According to r2SCAN, Ba3SnNb2O9 in P-3m1 has a bulk modulus B0 of 104 GPa. At the r²SCAN+rVV10 level, strontium cerium thorium arsenide (Sr2CeThAs4) in P2/m shows a bulk modulus B0 of 64 GPa. According to r2SCAN, Hf3Zn in Pm-3m has a bulk modulus B0 of 108 GPa. According to r2SCAN, intermetallic Ba3Al2Sn4 in C2/m has a bulk modulus B0 of 38 GPa. According to r²SCAN+rVV10, CdC2H3PO3·H2O in Pmn21 has a bulk modulus B0 of 20 GPa. At the r²SCAN+rVV10 level, C3H3NOS2 in P21/c shows a bulk modulus B0 of 14 GPa. According to r2SCAN, Ho2BiO2 in I4/mmm has a bulk modulus B0 of 80 GPa. At the r²SCAN+rVV10 level, C8H6O5Pb in P21/c shows a bulk modulus B0 of 31 GPa. According to r2SCAN, yttrium platinum silver germanide (Y2Pt3AgGe4) in P-4m2 has a bulk modulus B0 of 133 GPa. At the r²SCAN+rVV10 level, C3H10Br3HgN in P21/c shows a bulk modulus B0 of 11 GPa. At the r2SCAN level, intermetallic CaZn2Al in Cmcm shows a bulk modulus B0 of 60 GPa. According to r²SCAN+U, Y2TiVO6 in P21/c has a bulk modulus B0 of 186 GPa.